Computed values

harmonic transition-state theory on r2SCAN+rVV10//rev-vdW-DF2 run on MoSi₂(10-11) surface reaction MoOBr₄* → MoBr₄* + O* (hexagonal crystal structure, Si-terminated slab) (remark: the same calculation in rev-vdW-DF2 missed its lab check on barriers; only an estimate, as no saddle converged; further bonds break past the saddle) finished: log10 of the reaction probability per collision from the gas (300 °C) = 0.0
r²SCAN run on monoclinic HfO₂, Re_Hf, net spin 0 μB at charge -3 and 1 μB at charge -4, in a metastable form at charge -3 (remark: one charge is never the lowest (negative U); a lower electronic state was found; such values missed their lab check) finished: relaxation energy (charge -3, from the geometry of charge -4) = 0.93 eV, Huang Rhys factor (charge -3, from the geometry of charge -4) = 25, effective phonon energy (charge -3, along the -3/-4 configuration coordinate) = 30 meV, relaxation energy (charge -4, from the geometry of charge -3) = 0.95 eV, Huang Rhys factor (charge -4, from the geometry of charge -3) = 26, effective phonon energy (charge -4, along the -3/-4 configuration coordinate) = 30 meV
TASK run on V_O with added H near the a-Al₂O₃/a-InGa₃Zn₂O₈ interface, 2.6 Å into the amorphous InGa3Zn2O8 from interface 1 (remark: one site in one model; a metastable level in HSE06; the glass itself may hold the carrier; the passivant doesn't stay bonded at the defect; the same calculation in HSE06 missed its lab check) finished: transition level above valence band of amorphous InGa3Zn2O8 (+2/+1) = 0.82 eV
r2SCAN+rVV10 run on bare C54-phase TiSi₂(001), reaction Hf(NEtMe)4 → Hf(NEtMe)3* + NEtMe* (with further changes of bonds; Hf(NEtMe)4 = tetrakis(ethylmethylamido)hafnium), 1.57 nm² cell (remark: other bonds change too; the saddle may be that of another motion; the slab has a lower form) finished: Hf-N distance at the transition state (a bond that the reaction breaks) = 3.68 Å, lower bound on the transition state's imaginary frequency = 189 cm-1
ωB97M-V//PBE0-D3(BJ) run on the gas-phase reaction ZnHCl → Zn + HCl (remark: not checked against measurements; the program warned about an electronic state) finished: activation enthalpy at 298 K (one step) = 292.2 kJ/mol, Gibbs energy of activation at 298 K and 1 bar (one step) = 286 kJ/mol, Gibbs energy of activation at 500 K and 1 bar (one step) = 283 kJ/mol, Gibbs energy of activation at 700 K and 1 bar (one step) = 280 kJ/mol
TASK on r2SCAN+rVV10 geometries run on orthorhombic (Pca2_1) Hf₀.₅Zr₀.₅O₂(111) ferroelectric capacitor with Ru(0001) electrodes at zero bias, 6 cation planes thick, ordered alloy, hcp Ru strained to fit the film, abrupt single-domain model, polarization counted from cubic fluorite, with 1/2 N added for each outermost cation at its top interface (remark: not checked against measurements) finished: difference between the polarities in the two interfaces' mean electron barrier (polarized up minus down) = -0.07 eV
r2SCAN ΔSCF on r2SCAN+rVV10 geometries run on hydroxylated α-cristobalite SiO₂(101) (single silanols, 4.9 OH/nm²), O atom (in C7H12HfNO2; bonded to O and Hf) of the adsorbed product of the step O-Hf(C5H5)(NMe2)2* + H2O2 → O-Hf(C5H5)(NMe2)(OOH)* + HNMe2 (earlier: HfCp(NMe2)3 binds at O-H and loses NMe2 as HNMe2), coverage 0.61 per nm² (remark: its lab check passed, but had no case like this; the product may have lower forms) finished: initial-state part of the O 1s shift (relative to the substrate's own line) = 0.66 eV
LDA run on (La,Sc):Hf₀.₅Zr₀.₅O₂, tetragonal P42/nmc, 6.25% La plus 6.25% Sc cation-site substitution with compensating vacancies on 3.12% of O sites, stress-free, one quasi-random Hf14Zr14La2Sc2O62 cell (remark: the same calculation in r2SCAN+rVV10 missed its lab check; the tetragonal cell is distorted, and is tetragonal only on average) finished: mean static permittivity (at fixed strain) = 32.8, lowest principal static permittivity (at fixed strain) = 23.6, middle principal static permittivity (at fixed strain) = 34.6, highest principal static permittivity (at fixed strain) = 40.1
CCSD(T)//PBE0-D3(BJ) run on gas-phase reaction YCl3 + H2O → YCl2(OH) + HCl (remark: not checked against measurements) finished: reaction enthalpy at 298 K = 35.7 kJ/mol
r²SCAN run on antipolar orthorhombic (Pbca) ZrO2 with Co on 6.25% of the cation sites and compensating vacancies on 3.12% of the O sites, stress-free, one quasi-random Zr30Co2O62 cell (remark: not checked against measurements) finished: shortest edge of the pseudocubic cell = 5.036 Å, middle edge of the pseudocubic cell = 5.116 Å, longest edge of the pseudocubic cell = 5.255 Å
PBEsol run on bare silicon (001) surface with a 2×1 reconstruction, band of the bend of SiH bonded to two Si and Sn (the higher in wavenumber of 2 such; one mode per cell) at the reacting site after the step SiH4(g) → SiH3* + H* (at the two atoms of one dimer (bare Si and bare Sn)), 2.4 nm² cell (remark: the product may have lower forms) finished: harmonic wavenumber = 587 cm-1
r2SCAN on HSE06 geometries run on α-Al₂O₃ in R-3c, C_Al–V_Al pair, charge +1, spin 3/2, about C1 symmetry, nucleus: O with 4 Al at 1.85 to 2.07 Å, 2.44 Å from the atom with the most spin (remark: a state with opposed spins is lower; the ground state is unsure) finished: net spin on the atom (in its Voronoi cell) = 0.157 electrons